First-principles data

Within HSE06 ΔSCF on r²SCAN+rVV10 geometries, a Zn atom (in C2H5Zn; bonded to C, and to 3 O of the surface) of the adsorbed product of the step O-H* + ZnEt2 → O-ZnEt* + C2H6 on hydroxylated (001) surface of monoclinic HfO₂ with 7.6 bridging OH groups per nm² (coverage 0.95 per nm²) (remark: not checked against measurements; the product may have lower forms) is found to have a Zn 2p3/2 core-level binding-energy shift relative to Zn with 2 C neighbours in gaseous DEZ of -2.00 eV.
Within r²SCAN+rVV10, fluorinated anatase TiO2(101), with 5.2 terminal F and 5.2 bridging F per nm², after adsorbing 3.4 HF per nm² (1.16 nm² cell) (remark: a rebuilt layer, which a real surface needn't reach) is found to have a valence band maximum of the slab's upper half relative to vacuum of -9.44 eV and a conduction band minimum of the slab's upper half relative to vacuum of -6.60 eV.
Within r2SCAN, an excess Rh atom in non-crystalline Sc₂O₃ (charge +2, mean over cells' lowest sites) (remark: this method missed its lab check; a learned potential made the glass) is found to have a shortest interatomic distance from Rh of 1.95 angstrom.
An O atom (neighbours Ga at 1.91 Å (which has 5 O), Ga at 1.97 Å (5 O), Ga at 1.97 Å (6 O); 2.43 Å from the defect) at interstitial H (charge -1; as H on metal; nearest metals Zn at 1.6 Å, Ga at 1.8 Å, Ga at 2.6 Å, Ga at 3.2 Å and In at 3.2 Å) in a-InGaZnO (In:Ga:Zn = 1:2:1) was studied in LAK on r²SCAN geometries (remark: such values missed their lab check; a learned potential made the glass; usually not the lowest form at this charge; includes a lasting rearrangement of the glass), where its ¹⁷O quadrupolar coupling constant C_Q equals 4.30 MHz and its η (EFG) equals 0.26.
Zn on Ga's site next to a vacancy of As in zinc-blende GaAs in F-43m (charge -1, spin 1/2, about Cs symmetry, nucleus: Ga with 3 As at 2.51 to 2.64 Å and 1 Ga at 2.88 Å, 3.55 Å from the atom with the most spin, mean of 2 alike) was studied in PBEsol on HSE06 geometries (remark: this charge is never the stable one), where its N↑ − N↓ in the atom's Voronoi cell equals 0.045 electrons.
F trapped at a vacancy of Co in CoSi2 in Fm-3m was studied in r2SCAN (remark: not checked against measurements), where its base-10 logarithm of the number of vacancies per host atom needed to bind half of the fluorine atoms at 100 °C equals -17.1, its base-10 logarithm of the number of vacancies per host atom needed to bind half of the fluorine atoms at 400 °C equals -9.5 and its base-10 logarithm of the number of vacancies per host atom needed to bind half of the fluorine atoms at 800 °C equals -6.0.
Within r²SCAN ΔSCF, Ge on Zr's site next to Sc on Zr's site in monoclinic ZrO2 in P21/c (charge -1, atom: O with 1 Ge at 1.91 Å, 2 Zr at 2.22 to 2.26 Å and 1 Sc at 2.67 Å, 1.9 Å from the defect) (remark: such values missed their lab check) is found to have an O 1s binding energy shift with respect to the corresponding site in the pristine bulk of -0.16 eV, an O 1s core-level shift with respect to the site-averaged pristine bulk value of 0.06 eV, an initial-state contribution to the O 1s core-level shift relative to the same site in the perfect crystal of -0.04 eV and a final-state relaxation contribution to the O 1s BE shift from the perfect-lattice value at the same site of -0.12 eV.
Within r2SCAN, Cu interstitial at an a-type TED in GaN in No. 186 (Burgers vector 1/3⟨11-20⟩, line along [0001], glide plane (1-100), core structure: 8 ring, one defect per 10.4 Å of line) (remark: not checked against measurements) is found to have a (+1/0) transition level above the bulk valence band maximum for the defect at the dislocation core of 1.45 eV and a (0/-1) transition level above the bulk valence band maximum for the defect at the dislocation core of 1.49 eV.